First-principles data

compound  case  method  remark  E_rel with respect to the lowest minimum located for this film [meV per cation]
free-standing (110) slab of tetragonal (P42/nmc) HfO₂ with 6 cation layers  indexed on a 3.6 × 3.6 × 5.2 Å cell, with 1 × (3 O replaced by 2 N) on each face per 26 Å² cell  r²SCAN+rVV10  not checked against measurements; it may have no barrier to the lower form; only metastable  95